DFT results

Formula; Case; Method; Remark; s-channel spin population in the atom's projector augmented-wave sphere [electrons]; on-site p spin magnetisation within the PAW radius [electrons]
amorphous InGaZnO4 of low density (5.53 g/cm³); "O atom (neighbours Ga at 1.85 Å (which has 5 O), Zn at 1.97 Å (5 O), Zn at 1.98 Å (5 O); 2.31 Å from the defect) with the most spin in its sphere at interstitial H (charge 0; as H on metal; nearest metals Zn at 1.8 Å, Zn at 1.8 Å, Zn at 2.8 Å, Ga at 3.1 Å and Ga at 3.1 Å)"; HSE06 on r2SCAN geometries; "a learned potential made the glass; the structure isn't a minimum in HSE06; this form is never the stable one in HSE06"; 0.006; 0.222